According to r2SCAN meta-GGA, the (001) surface of Ti2CrN3 (Immm) (8.8 Å film) (remark: doubtful: it includes the strain energy of another functional's geometry) has a surface energy per unit area of 2.75 J m⁻².
According to DFT (PBE), the (001) surface of CoPtSi2 (P21) (4.8 Å film) has a work function φ of 4.91 eV.
According to DFT-LDA, Ga4AlAs5 (Cm, #8) has a theoretical widest gap in the density of states around EF of 0.744 eV and a theoretical HOMO-LUMO gap of 0.744 eV. Experiment gives Al0.2Ga0.8As (alloy, F-43m) a band gap of 1.76 eV (film, low temperature, -400 mV bias, photocurrent onset).
According to PET-OMat-S+D3(BJ) (machine-learned potential), a S substitutional on Br (S_{Br}) in CdI2-type magnesium bromide (1-in-18 doping, with -0.5% equibiaxial strain parallel to (0001)) has an energy of substitution of 2.34 eV.